- W(NtBu)2(NMe2)2 adsorbed on Si(110), with one H on each top Si atom, coverage 0.60 per nm², intact: RPBE-D3//r²SCAN+rVV10 (remark: not checked against measurements) E_ads (negative for stable adsorption) -0.64 eV
- gaseous Cu(OMe), name: methoxocopper: binary-encounter-Bethe (BEB) theory on Hartree-Fock orbitals with an ωB97M-V threshold (remark: not checked against measurements; Hartree-Fock's electronic state may differ from DFT's) Maxwell-averaged electron ionisation rate coefficient ⟨σv⟩ at T_e = 2 eV 3.9e-16 m³/s, Maxwell-averaged electron ionisation rate coefficient ⟨σv⟩ at T_e = 3 eV 2.3e-15 m³/s, Maxwell-averaged electron ionisation rate coefficient ⟨σv⟩ at T_e = 5 eV 1.2e-14 m³/s, Maxwell-averaged electron ionisation rate coefficient ⟨σv⟩ at T_e = 10 eV 5.6e-14 m³/s
- surface reaction RuOF4(ads) + Al(ads) → RuOF3(ads) + AlF(ads) on Ru(0001): harmonic transition-state theory on RPBE//rev-vdW-DF2 (remark: further bonds break past the saddle) log10 of the backward rate constant in site⁻¹ s⁻¹ at 300 °C and unit coverages -9.9
- 4H-SiC, W(i) center, 4H polytype, charge +3, spin 1/2, about Cs symmetry, nucleus: Si with 3 C at 1.75 to 1.91 Å and 1 W at 2.25 Å, 2.25 Å from the atom with the most spin: PBEsol on HSE06 geometries (remark: the isotropic part lacks core polarization) ²⁹Si isotropic hyperfine coupling constant 4.75 MHz, b(²⁹Si) (A∥ = a + 2b) 0.80 MHz
- thermally driven atomic layer deposition of TiAl on (110)-oriented, aluminum-terminated gamma TiAl via successive TiI4, AlCl3 and H2 exposures, doses: 10 Pa for 2 s then 100 Pa for 10 s then 100 Pa for 10 s, with 5 s purges: a mean-field microkinetic model on rev-vdW-DF2 (worse than guessing on published processes) (remark: this model missed its lab check; saturation is unsure, as dense layers rebuild the surface; etching; that may be false, as this functional puts deposition too far uphill) net Al deposition per ALD cycle at 300 °C -1.5 atoms/nm², net Ti deposition per ALD cycle at 300 °C -1.5 atoms/nm²
- α-cristobalite SiO2(101) with 4.9 Q³ silanols/nm², Zr atom (in Cl3H2HfO3Zr; bonded to 2 O and 3 Cl) of the adsorbed product of the step Hf-O-H* + ZrCl4 → Hf-O-ZrCl3* + HCl (earlier: HfCl4 binds at O-H and loses Cl as HCl, then H2O replaces the grafted group's Cl with OH, releasing HCl (three times)), coverage 0.61 per nm²: HSE06 ΔSCF on r²SCAN+rVV10 geometries (remark: not checked against measurements; the product may have lower forms; less sure for a transition metal in a compound) Zr 3d5/2 BE shift from Zr with 4 bonded Cl neighbors in ZrCl4 vapor -1.13 eV
- t-phase ZrO2 (space group P42/nmc) with 6.25 cation% Ti, clamped to the polar phase's (111) plane at -3% biaxial strain, in its own lowest orientation, one quasi-random Zr30Ti2O64 cell: DFT-LDA (remark: not checked against measurements) mean electronic dielectric constant 5.58
- cation-deficient wurtzite Zn0.67Mg0.33O with 2.08% of cation sites vacant to compensate Ge on 2.08% of cation sites, stress-free, one quasi-random Zn30Mg16GeO48 cell: GGA-PBEsol (remark: not checked against measurements) longitudinal acoustic velocity along c (open circuit) 6.34 km s⁻¹
- a-InZnO (In:Zn = 1:3), O atom (bonded to 1 In and 3 Zn; to 1 In and 4 Zn without the defect; 3.40 Å from the defect) at an O vacancy holding one H (charge -1; as H on metal; the missing O was bonded to 4 Zn; nearest metals Zn at 1.3 Å, Zn at 1.7 Å, Zn at 1.7 Å, Zn at 2.8 Å and In at 3.3 Å): r²SCAN (remark: not checked against measurements; a learned potential made the glass; it may ionize in a larger cell; metals trap two of the electrons, and in HSE06 such forms are almost never as stable as charge +1; includes a lasting rearrangement of the glass; without the cell's charged background, about 0.2 eV higher per unit of positive charge; with the core hole its sign may differ) ΔE_B(O 1s, initial state) with respect to the pristine-film O average -0.10 eV, ΔE_B(O 1s, initial state) with respect to the same site in the defect-free cell -0.45 eV
- dissociation of adsorbed Al(CH3O)I into Al(CH3O)* and I* on Al-terminated Al3Ta(110): rev-vdW-DF2 (remark: the surface itself rearranges) Al-I bond length in the transition state (breaking bond) 3.72 Å, transition-state imaginary-mode wavenumber with immobile slab atoms, sign dropped 37 cm-1, net adsorbate charge at the transition state from Bader analysis -1.17 e, ZPE(TS) − ZPE(reactant state) -0.01 eV
- dissociation of adsorbed CHCHC into adsorbed CCHC and H on O-precovered Rh(111) (7.9 O atoms per nm²), 1.01 nm² cell: optB88-vdW//rev-vdW-DF2 (remark: the same calculation in rev-vdW-DF2 missed its lab check on clean surfaces' barriers; the layer rearranges into a higher form than its reference, and a lower one may exist; the search may have missed a lower arrangement of the layer) transition-state energy relative to the adsorbed reactant 1.10 eV, transition-state energy relative to the separately adsorbed products 0.34 eV, difference in gas-referenced transition-state energy between the covered and clean surfaces (covered − clean) 1.95 eV
- GaAs, F(i) center, charge -1, no free-carrier scattering, 1e20 defects/cm³, 300 K, relaxation-time approximation: HSE06 (partly with r²SCAN force constants) + T-matrix and Boltzmann transport (remark: the same calculation in r2SCAN missed its lab check on dopants that give free carriers; the defect's scattering is probably a little low) upper cutoff frequency for 50% of the cumulative phonon thermal conductivity 1.9 THz, phonon mean free path at 50% cumulative thermal conductivity 100 nm
- a-InGaZnO4, H atom (neighbours Zn at 1.73 Å (which has 4 O); nearest O at 2.42 and 2.46 Å) with the most spin in its sphere at interstitial H (charge 0; as H on metal; nearest metals Zn at 1.7 Å, Zn at 2.7 Å, Zn at 2.8 Å, Ga at 2.9 Å and Zn at 3.0 Å): HSE06 on r²SCAN geometries (remark: a learned potential made the glass; this form is never the stable one in HSE06) s contribution to the local spin moment in the PAW sphere 0.292 electrons
- the aqueous cleavage of the Si-O bond of Si(OSi(OH)3)2(OH)-OSi(OH)3 (a cluster model of SiO2) by acid hydrolysis with H3O⁺, 3 further explicit waters, etchant at 1 mol/L, associative path: LC-ωPBE-D3(BJ)/SMD//B3LYP-D4 (remark: this method missed its lab check; in ωB97M-V/SMD it lies below a neighboring minimum, so is no barrier from that side; probably too high, as the hydronium must stay beside the bond) TS2 free energy referenced to the free reactants (H-transfer step, T = 25 °C) 90.3 kJ/mol
- bare RuAl(110) surface, surface Ru atom (bonded to 6 Al and 4 Ru, and to O of the adsorbate; 0.1 Å above the adsorbate-free surface's top heavy atom) beside intact adsorbed iPrOH, coverage 1.00 per nm²: r²SCAN ΔSCF on r²SCAN+rVV10 geometries (remark: its lab check passed, but had no case like this; its calibration, in a metal, may not carry over) Ru 3d5/2 BE (vs. E_F, one-point calibration to experiment) 278.79 eV
- Mo(110) (clean surface), surface Mo atom (bonded to H and 10 Mo; level with the adsorbate-free surface's top heavy atom; one of 4 alike) beside reacted H2Se (split into Se (on Mo) and 2 × H (on Mo)), coverage 0.89 per nm²: r²SCAN on r²SCAN+rVV10 geometries (remark: other products may be lower) ground-state Bader charge of Mo 0.13 e, Bader charge of Mo with the core hole (hole charge included) -0.32 e, range of initial-state Mo 3d5/2 core-level shifts among like atoms (max − min) 0.05 eV